With RPBE, we obtain for Sc at the Σ5 (210)[001] symmetric tilt grain boundary in fcc Rh (1.24 solute atoms per nm²) (remark: the same calculation in r2SCAN missed its lab check) a segregation energy from its most stable site in bulk Rh (negative if bound) (most stable site) of -0.56 eV.